Computed values

[DFT-r2SCAN] monoclinic Ba4Ga2O7 [P21/c]: density = 5.85 g/cm³
[DFT-r2SCAN] tetragonal Ca2Pt4AgGe3 [P-4m2] (remark: elastically unstable): density = 10.4 g/cm³
[r²SCAN+rVV10] monoclinic Bi2SnS4 [C2/m] (remark: elastically unstable): density = 6.19 g/cm³
[r²SCAN+U] SrLaMn2O6 [I-42m]: density = 6.24 g/cm³ [observed: La0.5Sr0.5MnO3 (alloy, rhombohedral perovskite, R-3c): density = 6.24 g/cm³ (powder XRD Rietveld)]
[DFT-r2SCAN] tetragonal BaSr2Ca9 [P4/mmm]: density = 1.98 g/cm³
[DFT-r2SCAN] tetragonal YAu2Si2 [P4/nmm]: density = 9.64 g/cm³
[DFT-r2SCAN] tetragonal Pt5SiAs [P4/mmm]: density = 16.4 g/cm³
[r²SCAN+U+rVV10] monoclinic MnH2P3O10·2H2O [P2/c]: density = 2.50 g/cm³